Computed values

amorphous InGaZnO$_{4}$, O atom (neighbours Ga at 1.89 Å (which has 4 O), In at 2.12 Å (6 O), Zn at 2.17 Å (4 O), In at 2.19 Å (5 O); 2.78 Å from the defect) at an O vacancy (charge 0; the missing O was bonded to 1 In, 1 Ga and 2 Zn; nearest metals In at 1.7 Å, Zn at 1.9 Å, Zn at 2.1 Å, Ga at 2.6 Å and In at 3.3 Å) by r2SCAN with half a core hole (remark: such values missed their lab check; a learned potential made the glass) -> O K-edge onset energy relative to that of the same atom in the defect-free cell -0.21 eV, O K-edge XAS centroid shift vs. the same atom in the defect-free structure -0.13 eV